Simulation summary

Co3NiAs4 (No. 6) | DFT (r2SCAN) | 3d orbital population per Co atom (occupied states): 7.9 | centroid of the occupied Co 3d PDOS (EF = 0): -2.25 eV | 3d orbital population per Ni atom (occupied states): 8.8 | centroid of the occupied Ni 3d PDOS (EF = 0): -2.68 eV | 4s orbital population per As atom (occupied states): 1.7 | centroid of the occupied As 4s PDOS (EF = 0): -12.09 eV
Ca3Zn9In2 (Immm) | DFT (r2SCAN) | 3d orbital population per Zn atom (occupied states): 10 | centroid of the occupied Zn 3d PDOS (EF = 0): -7.55 eV | 5s orbital population per In atom (occupied states): 1.6 | centroid of the occupied In 5s PDOS (EF = 0): -5.93 eV | 5p orbital population per In atom (occupied states): 3.4 | centroid of the occupied In 5p PDOS (EF = 0): -2.97 eV
AgMn2GeTe4 (I-42m) | r2SCAN+rVV10 | 4p orbital population per Ge atom (occupied states): 2.2 | 5s orbital population per Te atom (occupied states): 1.8 | centroid of the occupied Te 5s PDOS (EF = 0): -11.76 eV | 5p orbital population per Te atom (occupied states): 4.7 | centroid of the occupied Te 5p PDOS (EF = 0): -3.18 eV
Sc4Pd2AgZn (R-3m) | DFT (r2SCAN) | 3d orbital population per Zn atom (occupied states): 9.9 | centroid of the occupied Zn 3d PDOS (EF = 0): -7.33 eV
Sc2CoSn6 (No. 65) | DFT (r2SCAN) | 3d orbital population per Sc atom (occupied states): 1.9 | centroid of the occupied Sc 3d PDOS (EF = 0): -1.61 eV | 3d orbital population per Co atom (occupied states): 8.1 | centroid of the occupied Co 3d PDOS (EF = 0): -1.34 eV | 5s orbital population per Sn atom (occupied states): 1.4 | centroid of the occupied Sn 5s PDOS (EF = 0): -7.40 eV
Ba4Bi3InO12 (No. 229) | DFT (r2SCAN) | 5s orbital population per In atom (occupied states): 0.5 | centroid of the occupied In 5s PDOS (EF = 0): -6.12 eV | 5p orbital population per In atom (occupied states): 0.7 | centroid of the occupied In 5p PDOS (EF = 0): -4.38 eV | 2p orbital population per O atom (occupied states): 5.1 | centroid of the occupied O 2p PDOS (EF = 0): -3.37 eV
Ca2AsAt (No. 166) | r2SCAN+rVV10 | 4s orbital population per As atom (occupied states): 1.8 | occupied As 4s band center relative to the valence band maximum: -8.98 eV | 4p orbital population per As atom (occupied states): 5.0 | occupied As 4p band center relative to the valence band maximum: -0.79 eV | 6p orbital population per At atom (occupied states): 5.7 | occupied At 6p band center relative to the valence band maximum: -3.24 eV
RbAg2Br6 (C2/m) | r2SCAN+rVV10 | 4p orbital population per Rb atom (occupied states): 6.0 | centroid of the occupied Rb 4p PDOS (EF = 0): -10.06 eV | 4d orbital population per Ag atom (occupied states): 9.7 | centroid of the occupied Ag 4d PDOS (EF = 0): -3.45 eV | 4p orbital population per Br atom (occupied states): 5.3 | centroid of the occupied Br 4p PDOS (EF = 0): -2.63 eV
CuHg3S4 (No. 31) | DFT (r2SCAN) | 3d orbital population per Cu atom (occupied states): 9.6 | centroid of the occupied Cu 3d PDOS (EF = 0): -2.13 eV | 5d orbital population per Hg atom (occupied states): 9.9 | centroid of the occupied Hg 5d PDOS (EF = 0): -6.56 eV | 3p orbital population per S atom (occupied states): 5.0 | centroid of the occupied S 3p PDOS (EF = 0): -2.88 eV
Mn2SiO5 (No. 58) | r2SCAN+U | 3d orbital population per Mn atom (occupied states): 4.9 | occupied Mn 3d band center relative to the valence band maximum: -3.70 eV | 3p orbital population per Si atom (occupied states): 0.9 | occupied Si 3p band center relative to the valence band maximum: -5.08 eV | 2p orbital population per O atom (occupied states): 5.1 | occupied O 2p band center relative to the valence band maximum: -3.74 eV
Na2NpSnS4 (No. 10) | DFT (r2SCAN) | 6d orbital population per Np atom (occupied states): 2.3 | 5f orbital population per Np atom (occupied states): 3.9 | occupied Np 5f band center relative to the valence band maximum: -1.45 eV | 5s orbital population per Sn atom (occupied states): 1.9 | occupied Sn 5s band center relative to the valence band maximum: -5.15 eV | 5p orbital population per Sn atom (occupied states): 1.6
C17H18N4S (No. 2) | r2SCAN+rVV10 | 2p orbital population per C atom (occupied states): 2.8 | occupied C 2p band center relative to the valence band maximum: -5.00 eV | 1s orbital population per H atom (occupied states): 0.7 | occupied H 1s band center relative to the valence band maximum: -5.93 eV | 2p orbital population per N atom (occupied states): 3.4 | occupied N 2p band center relative to the valence band maximum: -5.46 eV